Computed values

Within DFT-r2SCAN, orthorhombic Ga4PtCa (space group Cmcm) is found to have a ratio of absorption cross-section to particle volume for a small sphere suspended in water at wavelengths of 400 to 700 nm of 14 μm²/μm³ and a ratio of absorption cross-section to particle volume for a small sphere suspended in water at wavelengths of 700 to 1350 nm of 4.0 μm²/μm³. cubic FeMnNpU (space group F-43m) was studied in DFT-r2SCAN, where its ratio of absorption cross-section to particle volume for a small sphere suspended in water at wavelengths of 400 to 700 nm equals 8.7 μm²/μm³ and its ratio of absorption cross-section to particle volume for a small sphere suspended in water at wavelengths of 700 to 1350 nm equals 2.3 μm²/μm³.